* Y4PS3 (Cmmm): DFT-r2SCAN ε2 at 3 eV excluding the intraband (Drude) term 2.0, ε2 at 5 eV excluding the intraband (Drude) term 4.9